BaCaScNbO6 (space group R3) (with the lattice vectors of BaSrScNbO6) was studied in r2SCAN, where its mean distance to the nearest neighbour equals 2.131 Å and its mean distance from the Ca site to its 12 nearest neighbours equals 2.903 Å. Cu3AsSe4 (space group I-42m) (+5.4% shear strain between [100] and [001]) was studied in r2SCAN, where its mean distance to the nearest neighbour equals 2.383 Å, its shortest distance from Cu to its first shell of neighbours equals 2.371 Å and its longest distance from Cu to its first shell of neighbours equals 2.417 Å. Within r2SCAN, Cs3Na6SbAs2O12 (space group I222) (shear strain of +3% between the [010] and [001] directions) is found to have a mean distance to the nearest neighbour of 2.059 Å, a shortest distance from As to its first shell of neighbours of 1.709 Å and a longest distance from As to its first shell of neighbours of 1.713 Å. Within PBEsol, CsRbNaYCl6 (space group F-43m) (-2.4% biaxial strain in the (001) plane, other dimensions held) is found to have a mean distance to the nearest neighbour of 2.797 Å, a shortest distance from Rb to its first shell of neighbours of 3.661 Å and a longest distance from Rb to its first shell of neighbours of 3.706 Å.